First-principles data

Sr<sub>2</sub>Ag<sub>2</sub>Sn<sub>3</sub> [Cmcm]; r²SCAN+rVV10; B<sub>0</sub>: 52 GPa
Sc<sub>6</sub>AsS<sub>5</sub> [C2/m]; r²SCAN; B<sub>0</sub>: 103 GPa